[LAK on r²SCAN geometries] amorphous InGaZnO4 (cooled at 270 K/ps), O atom (bonded to 1 In and 3 Zn; 2.86 Å from the defect) at interstitial H (charge -1; as a hydroxyl; nearest metals Ga at 2.3 Å, Ga at 2.3 Å, Zn at 2.4 Å, Zn at 2.5 Å and In at 3.2 Å) (remark: such values missed their lab check; a learned potential made the glass; metals trap two of the electrons, and in HSE06 such forms are almost never as stable as charge +1; includes a lasting rearrangement of the glass): ¹⁷O QCC (C_Q) = 2.53 MHz